Simulation summary

Formula & Space group & Case & Theory & Remark & Result \\
\hline
Au3Si & Cmmm & - & DFT-PBEsol & - & formation enthalpy 0.13 eV atom⁻¹ \\
AuMo2C & P6_3/mmc & - & DFT-HSE06 & - & theoretical E_gap 0.00 eV \\
Fe2CrCSn & P4/mmm & - & PET-OMat-S (machine-learned potential) & - & C44 76.01 GPa; Poisson's ratio νH in the Hill approximation 0.222; longitudinal sound velocity vl (polycrystalline) 5.460 km/s; polycrystalline transverse sound velocity 3.265 km/s; ΘD (elastic) 472.7 K \\
Ba4Cl3FAt4 & I-42m & - & DD-RSH-CAM & - & theoretical E_gap 5.10 eV \\
SnZn2AuNa & I4mm & - & DFT-r2SCAN & - & N(E) within ~0.2 eV of EF 0.425 states/eV per atom \\
AuPd2Ba & R-3m & - & PET-OMAD-S (machine-learned potential) & - & compression modulus 55 GPa \\
Ag2RuSc3 & P4/mmm & uniaxially strained by -1% along [001] & vdW-DF3-opt2 & - & theoretical E_gap 0.00 eV \\
AuGaTe2 & I-42d & on the lattice of AuAlTe2 & DFT-PBEsol & without LO-TO splitting & highest phonon wavenumber at q = 0 (without LO–TO splitting) 199 cm⁻¹ \\
ZnN2F2 & C2/m & pressurized to 1 GPa & r²SCAN+D3(BJ) & without LO-TO splitting & highest phonon wavenumber at q = 0 (without LO–TO splitting) 2425 cm⁻¹ \\
MgGeS2 & R-3m & - & GLLB-SC & doubtful & conduction-band effective mass 0.34 m_e \\
Al4Mo & I4/m & - & SOGGA & doubtful: the cell is unstable against strain in DFT & C11 132.7 GPa; C12 169.8 GPa; C13 95.91 GPa; C33 206.6 GPa; C44 57.13 GPa \\
V2Mg3O8 & Cmce & under biaxial strain of -1% in the (001) plane & GAM & - & strain energy 1.606 meV per atom; average in-plane stress (tensile positive) -2.050 GPa \\
GaScCu2S4 & I-4 & - & DFT (LDA) & - & theoretical minimum direct band gap 1.558 eV \\
AuSbAs & P3m1 & - & DFT-r2SCAN & - & N(E) within ~0.2 eV of EF 0.404 states/eV per atom \\
Al3Co2Mo & P4/mmm & - & MS-PBEl & - & formation enthalpy -0.43 eV atom⁻¹ \\
Sr2Ni2Ru2SiGe3 & C2 & - & DFT-r2SCAN & - & volume 18.3 Å^3/atom \\